At the PBE0-D3(BJ) level, the gas-phase reaction SnH3(OMe) → SnH2 + MeOH (remark: not checked against measurements) shows a reaction enthalpy at 298 K of 91.6 kJ/mol and a reaction entropy at 298 K and 1 bar of 146 J/(mol K).

At the r²SCAN+rVV10 level, the enol tautomer of acetylacetone adsorbed on bare Mo(110) (associative (non-dissociative) adsorption at 0.89 nm⁻²) shows a net Bader charge on the adsorbate of -1.25 e and a work function change on adsorption of -0.95 eV.

According to PBEsol ΔSCF on r²SCAN+rVV10 geometries, a surface Al atom (bonded to 6 Ni and 2 Al, and to N of the adsorbate; 0.3 Å above the adsorbate-free surface's top heavy atom) beside intact adsorbed NMe3 on clean (110) surface of NiAl (adsorbate coverage of 1.08 per nm²) (remark: its lab check passed, but had no case like this) has a core-level Al 2p3/2 binding-energy shift (relative to the substrate's own line) of 0.30 eV.

According to r2SCAN meta-GGA, Al4Ca (I4/mmm) (remark: not checked against measurements) has a product ρλ of resistivity and mean free path (constant mean free path, along a) of 15.5 ×10⁻¹⁶ Ω m², a product ρλ of resistivity and mean free path (constant mean free path, along c) of 37.2 ×10⁻¹⁶ Ω m² and a product ρλ of resistivity and mean free path (constant mean free path, averaged over directions) of 19.2 ×10⁻¹⁶ Ω m².